First-principles data

A Zn substitutional on Si (Zn_Si) (site 2 of 3) in orthorhombic Ir3TiLa2Si4 (C222) (1/12 substitution) was studied in DFT-PBEsol, where its near-Fermi-level density of states (DOS, window half-width ≈ 0.4 eV) equals 0.661 states/eV per atom.